intermetallic Mo₃Ir (#223), -2% uniaxial deformation along [111]
functional: DFT-PBEsol
density of states N(E) averaged over approximately EF ± 0.2 eV: 1.107 states/eV per atom
strain energy Es: 5.181 meV per atom
stress along the uniaxial loading direction (positive for tension): -5.446 GPa

intermetallic TiCu₄Al₃ (#123)
functional: PET-OMat-S (machine-learned potential)
incompressibility: 125 GPa

HfZr2Ru3 (P4/mmm)
functional: HSEsol
density of states N(E) averaged over approximately EF ± 0.4 eV: 0.188 states/eV per atom

intermetallic WMoCoAl (#216)
functional: MACE-MPA-0 (machine-learned potential)
Hill shear modulus: 68.80 GPa
Hill-averaged Young's modulus: 188.8 GPa
single-crystal elastic constant C11: 318.9 GPa
single-crystal elastic constant C12: 210.6 GPa
single-crystal elastic constant C44: 80.79 GPa
ν_VRH: 0.372

intermetallic NbIr (#123), -0.5% uniaxial deformation along [100]
functional: PET-OMAD-S (machine-learned potential)
lowest zone-center optical phonon frequency (negative if imaginary): 148.9 cm-1

Ag4Al (Cmmm)
functional: hybrid DFT (HSE06)
lowest zone-center optical phonon frequency (negative if imaginary): 55.62 cm-1

copper uranium oxide Cu₃UO₄ (#139)
functional: LDA+U
largest on-site spin moment: 1.166 μB

YPt2Cu (P4/mmm)
functional: DFT (r2SCAN)
bulk resistivity at room temperature: 8 micro-ohm cm